## H–Si(111) (one H on each surface Si), ordered monolayer of the alkene C10H20 (Si-H* + R-CH=CH2 → Si-CH2CH2R*, R = octyl), areal density 5.21 nm⁻², 2-molecule supercell
BEEF-vdW on rev-vdW-DF2 geometries results
remark: this kind of calculation missed its lab check; such changes were mostly too negative
work function shift ΔΦ on coating (vacuum-level step, excluding band bending): -0.88 eV

## gaseous RhF(OH)⁺, triplet, cation of: fluoro(hydroxo)rhodium
PBE0-D3(BJ)//ωB97X-D3(BJ) results
quintet–triplet electronic energy gap (EQ − ET): 0.22 eV